{"formula": "amorphous InGaZnO4 (cooled at 3 K/ps)", "case": "O atom (bonded to 2 In and 1 Ga at 1.86 to 2.08 Å), defect-free, quenched sample 7", "xc": "DFT (r2SCAN)", "remark": "such values missed their lab check; a learned potential made the glass", "quadrupole coupling C_Q of ¹⁷O [MHz]": 4.72, "field-gradient asymmetry η": 0.15}
{"formula": "amorphous In-Ga-Zn-O (In:Ga:Zn = 2:1:1)", "case": "O atom (bonded to 3 In; 3.22 Å from the defect) at interstitial H (charge -1; as a hydroxyl; nearest metals In at 2.5 Å, In at 2.7 Å, Zn at 2.7 Å, In at 2.8 Å and Ga at 3.0 Å)", "xc": "HSE06 on r2SCAN geometries", "remark": "such values missed their lab check; a learned potential made the glass; metals trap two of the electrons, and in HSE06 such forms are almost never as stable as charge +1; includes a lasting rearrangement of the glass", "quadrupole coupling C_Q of ¹⁷O [MHz]": 5.60}